Calculated properties

According to HISS, oxygen vacancy (V_O) close to the interface between amorphous SiO2 and amorphous InGaZnO4 (model 2) (depth in a-InGaZnO4 = 0.5 Å, relative to interface 2) (remark: one site in one model; one charge is only metastable; the defect moves or rebonds away from this site; a lower structure may be missing; the same calculation in HSE06 missed its lab check) has a transition level above valence band of amorphous InGaZnO4 (+2/+1) of 5.29 eV.